| compound | symmetry | method | result |
|---|---|---|---|
| trigonal silver scandium sulfide AgScS<sub>2</sub> | P-3m1 | r2SCAN+rVV10 | density 4.75 g/cm³; E<sub>compound</sub> − E<sub>competing</sub> phases -15 meV per atom; cohesive energy 4.82 eV/atom |
| cubic cobalt aluminum silicide Co<sub>2</sub>AlSi | Fm-3m | r²SCAN | hyperbolic bandwidth 0.00 eV; C* 7; CIE L* 67; a* -1; b* component in CIE L*a*b* color space -6; plasma energy (minimum over polarisation directions) 5.75 eV |